Calculated properties

- hexagonal Laves phase NbCr2: r2SCAN resistivity times mean free path along worst axis 19.3 ×10⁻¹⁶ Ω m²
- AcV3(BO3)4 (R3): HSE06 sizes of the largest moments within atomic spheres (V) 1.52 μB